Task: estimate the DFT (r2SCAN) result for SrZnAs2 in Pnma.
Answer: Re εr at 633 nm wavelength 12 and dielectric loss factor ε″ at 633 nm wavelength 5.0

Task: estimate the DFT (r2SCAN) result for LaPt10Bi in Pmmm.
Answer: unscreened Drude ħω_p 4.18 eV, minimum principal-axis bare plasma energy ħω_p,min 3.66 eV, lowest volume plasmon energy Ep 21.87 eV, plasmonic figure of merit −ε′/ε″ at 633 nm 0.25, solar absorptance αs (opaque) 34 % and visible light transmittance of a 10 nm film 18 %

Task: estimate the DFT (r2SCAN) result for CaIrZn3 in Cmcm.
Answer: intensity reflection coefficient at 450 nm 50 %, intensity reflection coefficient at 550 nm 50 %, intensity reflection coefficient at 633 nm 54 % and intensity reflection coefficient at 650 nm 55 %

Q: What does DFT (r2SCAN) give for Li2ZrAs2 in P-3m1?
A: The imaginary dielectric function ε2 (interband only) at 0.5 eV is 0.12, the imaginary dielectric function ε2 (interband only) at 0.75 eV is 4.6, the imaginary dielectric function ε2 (interband only) at 1 eV is 11, the imaginary dielectric function ε2 (interband only) at 1.25 eV is 14, the imaginary dielectric function ε2 (interband only) at 1.5 eV is 20 and the imaginary dielectric function ε2 (interband only) at 2 eV is 17.

Q: What does r2SCAN+rVV10 give for LiBaNpTe3 in Cmcm?
A: The hole effective mass along [010] is 1.4 m₀, the hole effective mass along a is 1.5 m₀ and the c-axis hole effective mass is 2.0 m₀.

Task: estimate the r2SCAN+rVV10 shifted to the HSE06 gap result for C12H11N2O8V in P21/m.
Answer: nb(589 nm) 1.65, n (λ = 589 nm, E at 34° to c) 1.95 and RI at 589 nm (vibration direction 39° from a) 1.99

Q: What does DFT (r2SCAN) give for Fe4NiPt5 in P4/mmm?
A: The bandgap calculated with spin–orbit coupling (SOC) is 0.00 eV.

Q: What does r2SCAN+rVV10 give for La4YSe5 in I4/mmm?
A: The shear modulus of elasticity is 34.3 GPa, the Young's modulus is 89.7 GPa, the Poisson's ratio is 0.31, the calculated density is 6.33 g/cm³, the inverse volume compressibility is 77.7 GPa and the universal anisotropy is 3.9.